Calculated properties

| Crystal | Symmetry | System | Theory | Remark | Result |
|---|---|---|---|---|---|
| gaseous AsO2I | - | name: iododioxoarsenic | binary-encounter-Bethe (BEB) theory on G0W0 levels//ωB97X-D3(BJ) | not checked against measurements | total ionization cross section at an incident electron energy of 12 eV 0.199 Å²; total ionization cross section at an incident electron energy of 15 eV 1.58 Å²; total ionization cross section at an incident electron energy of 20 eV 4.10 Å²; total ionization cross section at an incident electron energy of 30 eV 7.50 Å²; total ionization cross section at an incident electron energy of 50 eV 10.3 Å²; total ionization cross section at an incident electron energy of 70 eV 10.9 Å² |
| bare a-Al2O3 | - | one impact of a neutral 25 eV Ar atom, incident along the normal, on a line that passes 0.83 Å from O 1.5 Å below the top and 1.21 Å from Al 1.9 Å below the top, slab at 0 K | r²SCAN molecular dynamics | not checked against measurements; one trajectory, not a mean; a learned potential made the glass | final kinetic energy of the scattered Ar atom 2.84 eV; final-to-initial energy ratio of scattered Ar 11.4 %; outgoing angle of the reflected argon atom with respect to the surface normal 11 degrees; deflection angle of the reflected Ar from its incoming direction 169 degrees |
| Al3Sc | Pm-3m | point defect Br(i), Br takes a site of Al and pushes that atom out, under 1 bar of Br2, if no compound forms | DFT-r2SCAN | not checked against measurements | common logarithm of the equilibrium Br-to-host atom ratio in solid solution at 100 °C -61.4; common logarithm of the equilibrium Br-to-host atom ratio in solid solution at 400 °C -35.7; common logarithm of the equilibrium Br-to-host atom ratio in solid solution at 800 °C -23.7 |
| carbon diffusion along the Σ5 (310)[001] symmetric tilt grain boundary in fcc copper | - | - | DFT-PBEsol | the same calculation in r2SCAN missed its lab check | energy of C in the substitutional position above its ground-state configuration there 0.86 eV; interstitial carbon energy relative to the most stable carbon state there 0.00 eV |
| w-Zn0.67Mg0.33O:Sr with Sr at 16.7% of cation sites | - | stress-free, one quasi-random Zn24Mg16Sr8O48 cell, lowest unconstrained path found for polarization reversal in 48 formula units | DFT (LDA) | not checked against measurements | polarisation switching barrier 33.0 meV per formula unit |
| amorphous In-Ga-Zn oxide (In:Ga:Zn = 2:3:1) | - | In atom (bonded to 6 O; 3.57 Å from the defect) at interstitial H (charge +1; as a hydroxyl; nearest metals Ga at 2.5 Å, In at 2.6 Å, Ga at 2.7 Å, In at 2.9 Å and Ga at 2.9 Å) | DFT-r2SCAN | such values missed their lab check, which had only other elements; a learned potential made the glass; the sign means little, as η is near 1 | quadrupole coupling constant C_Q of ¹¹⁵In -159 MHz; η_Q 0.96 |
| monoclinic ZrO2 | - | point defect Mn(Zr), charge 0, spin 3/2, about C1 symmetry, nucleus: O with 1 Mn at 1.84 Å and 2 Zr at 2.10 to 2.18 Å, 1.84 Å from the atom with the most spin | r²SCAN on HSE06 geometries | in a test radical the isotropic part was over 25% off the all-electron value | isotropic ¹⁷O HFCC -1.62 MHz; ¹⁷O dipolar hyperfine coupling T (A∥ = a_iso + 2T) 4.13 MHz |
| NiCl2(10-14) carrying one additional NiCl2 formula unit | - | reaction Ni* + 2 Cl* + 2 HI(g) → NiI2(g) + 2 HCl(g) at the added Ni atom (originally bonded to 4 Cl), 1.44 nm² cell | r²SCAN+rVV10 | this method missed its lab check on which materials etch; a lower magnetic state may exist | overall reaction energy per atom removed 0.97 eV |
| beta-Ga2O3 | - | Ti(Ga)–Va(Ga) center, charge +1, spin 1/2, on the Ga site with 4 O at a mean 1.84 Å and the Ga site with 4 O at a mean 1.84 Å, about C2 symmetry, nucleus: Ga with 6 O at 1.92 to 2.10 Å, 1.99 Å from the atom with the most spin, mean of 4 alike | r²SCAN on HSE06 geometries | the ground state is unsure; may be spin-contaminated | C_Q(⁶⁹Ga) 11.4 MHz; net spin within the atom's Voronoi cell -0.007 electrons |
| reaction (CH3)2NNH2* → N(CH3)2* + NH2* on Ir(111) precovered with 1.9 (MeCp) per nm² | - | 1.61 nm² cell | RPBE//rev-vdW-DF2 | any barrier to entering the layer is left out | transition-state energy referenced to the vapour-phase reactant 0.62 eV |
| amorphous multicomponent oxide with In, Ga and Zn cations in a mole ratio of 1:3:2 | - | O atom (of a hydroxyl; neighbours Ga at 2.02 Å (which has 3 O), Zn at 2.03 Å (5 O), Ga at 2.12 Å (5 O); H at 0.997 Å; 1.0 Å from the defect) at interstitial H (charge -1; as a hydroxyl; nearest metals Ga at 2.5 Å, Zn at 2.5 Å, Zn at 2.6 Å, Ga at 2.7 Å and In at 2.9 Å) | LAK on r²SCAN geometries | such values missed their lab check; a learned potential made the glass; metals trap two of the electrons, and in HSE06 such forms are almost never as stable as charge +1; includes a lasting rearrangement of the glass | C_Q(¹⁷O) -4.49 MHz; η_Q 0.18 |
| rutile SnO2 | P42/mnm | Mn migration by the interstitial mechanism, path: the lowest for long-range travel along one line, charge +2 | DFT-r2SCAN | the supercell may bias an open shell's anisotropy; not checked against measurements | migration barrier at a hydrostatic volumetric strain of -1.5% 0.215 eV; migration barrier at a hydrostatic volumetric strain of +1.5% 0.229 eV; migration barrier E_m (ε_biaxial = -2%, (001) plane) 0.219 eV; migration barrier E_m (ε_biaxial = +2%, (001) plane) 0.222 eV; E_m under [100] uniaxial stress at -1% strain (most favourable orientation) 0.261 eV; E_m under [100] uniaxial stress at +1% strain (most favourable orientation) 0.262 eV |
| reaction Ru(chd)(CO)3* + O* → Ru(CO)3* + cyclo[CH(O)CH2CH2CHCHCH]* on Ru(10-15) precovered with 5.9 O per nm² | - | 1.69 nm² cell, chd: 1,3-cyclohexadiene | RPBE//rev-vdW-DF2 | the barrier may be far too high, as the path may not begin at the reactant's lowest pose; the layer rearranges into a higher form than its reference, and a lower one may exist; the search may have missed a lower arrangement of the layer; the clean surface was searched harder than the layer; only an estimate, as no saddle converged; it binds differently on the clean surface; the clean surface's cell may differ in width; the clean surface's value is doubtful | difference in gas-referenced transition-state energy between the covered and clean surfaces (covered − clean) 1.64 eV |
| vacancy on the Si site near the interface of SiO2 and relaxed Si0.75Ge0.25 (001) | - | 1.2 Å into the Si0.75Ge0.25 from interface 1, at a site bonded to 1 Ge + 1 O + 2 Si | DFT-HSE06 | one site in one model; one charge is only metastable; includes a wider rearrangement of the stack; the carrier is trapped on other atoms nearby; its rebonding leaves an atom further out short of a bond; this method missed its lab check | ε(+2/+1) − E_VBM, Si0.75Ge0.25 -1.35 eV; (+2/+1) charge transition level below the CBM of Si0.75Ge0.25 2.35 eV; trap energy E_T − E_V for the +2/+1 transition, with respect to the a-SiO2 valence band 2.81 eV; E_CBM(a-SiO2) − ε(+2/+1) 4.66 eV |
| WS2 (2H, freestanding monolayer, 2% biaxial tension) with P in place of one S atom | - | - | DFT-HSE06 | a lower bound, as the guest's own compounds aren't counted; not checked against measurements | charge-neutral formation energy, W-rich limit, P from black phosphorus 0.67 eV; charge-neutral formation energy, S-rich limit, P from black phosphorus 2.02 eV |
| a-InGaO (In:Ga = 1:1) | - | O atom (bonded to 2 In and 1 Ga; to 2 In and 2 Ga without the defect; 3.74 Å from the defect) at interstitial H (charge -1; as H on metal; nearest metals In at 1.8 Å, In at 2.0 Å, Ga at 3.1 Å, Ga at 3.5 Å and Ga at 3.7 Å) | DFT-r2SCAN | not checked against measurements; a learned potential made the glass; usually not the lowest form at this charge; without the cell's charged background, about 0.2 eV higher per unit of positive charge; with the core hole its sign may differ | O 1s binding energy shift in the initial-state approximation, relative to the O mean in the pristine film 0.09 eV; O 1s binding energy shift in the initial-state approximation, relative to the same atom without the defect -0.06 eV |
| a-InGaO (In:Ga = 3:1) | - | O atom (bonded to 3 In and 1 Ga; 3.08 Å from the defect) at interstitial H (charge -1; as H on metal; nearest metals In at 1.8 Å, In at 2.3 Å, Ga at 2.4 Å, Ga at 2.6 Å and Ga at 2.9 Å) | DFT-r2SCAN | not checked against measurements; a learned potential made the glass; it may ionize in a larger cell; usually not the lowest form at this charge; without the cell's charged background, about 0.2 eV higher per unit of positive charge; with the core hole its sign may differ | O 1s binding energy shift in the initial-state approximation, relative to the O mean in the pristine film -0.35 eV; O 1s binding energy shift in the initial-state approximation, relative to the same atom without the defect 0.04 eV |
| product complex of the gas-phase protolysis PtF6 + (CH3)2NNH2 → Pt(CH3N(CH3)NH)F5 + HF | - | triplet | ωB97X-D3(BJ) | - | separation of the hydrogen and fluorine atoms between which the reaction forms a bond 0.96 Å; hydrogen-fluorine bond order from Mayer analysis for the bond that the reaction forms 0.88 |
| Ni | Fm-3m | in shear on (110) along [001], other stresses relaxed | DFT-PBEsol | past the first instability in PBEsol | volume strain ε_V under 32.4% applied shear strain 8.1 %; volume strain ε_V under 33.2% applied shear strain 8.4 %; volume strain ε_V under 35% applied shear strain 8.7 % |
| dissociative ionization channel YCl3(thf) + e⁻ → YCl2(thf)⁺ + Cl + 2 e⁻ in the gas phase | - | thf: tetrahydrofuran | r²SCAN-D4//ωB97X-D3(BJ) | not checked against measurements | thermochemical threshold E_th(0 K) 10.88 eV |
| hexagonal La2O3 | - | point defect Sn(La), charge 0, spin 1/2, about C3v symmetry, nucleus: O with 4 La at 2.36 to 2.47 Å, 3.95 Å from the atom with the most spin | r²SCAN on HSE06 geometries | this charge is never the stable one; in a test radical the isotropic part was over 25% off the all-electron value | isotropic ¹⁷O HFCC -3.74 MHz; ¹⁷O dipolar hyperfine coupling T (A∥ = a_iso + 2T) -1.98 MHz |
| HfO2 on Si(001) | - | O atom (bonded to 2 Hf at 1.90 to 2.03 Å with an angle of 127°; 4.1 Å from the defect's centre; 2.4 Å into the amorphous HfO2 from the interface) at an O vacancy (charge +1; spin moment 1 μB; 3.2 Å into the amorphous HfO2 from the interface) in a stack | PBEsol ΔSCF on HSE06 geometries | atoms' shifts narrowly missed their lab check; one small model of the interface; the mean of any spin-split line; not converged with the cell's size | oxygen 1s binding energy minus its average over the interior of the amorphous HfO2 lacking the defect 0.11 eV |
| thermal Co ALD on Co(0001) with Co(iPr-amd)2 as the precursor and H2O2 as the co-reactant | - | doses: 10 Pa for 2 s then 100 Pa for 10 s, with 5 s purges, iPr-amd: N,N'-diisopropylacetamidinate | a mean-field microkinetic model on optB88-vdW//rev-vdW-DF2 (worse than guessing on published processes) | this model missed its lab check; the precursor already loosens a ligand as it lands; the model has no sink for the precursor's carbon, so any that stays limits growth; saturation is unsure, as dense layers rebuild the surface; self-limited growth | net growth per cycle (GPC) of Co at 400 °C 1.6 atoms/nm² |
| In_5 cluster on monolayer MoSe2 | - | unreacted with the surface | DFT-PBEsol | the same calculation in r2SCAN+rVV10 missed its lab check; a larger cell may hold a lower, longer shape | ΔE(upright or heaped − flat-lying) -0.01 eV |